- Cd2Zn3S5 in Cm: DFT (PBEsol) cell parameter a 6.761 Å, lattice parameter b 3.909 Å, lattice parameter c 16.33 Å, calculated density 4.516 g/cm^3, mean nearest-neighbour (NN) spacing 2.358 Å, average distance between Cd and its 4 nearest neighbours 2.486 Å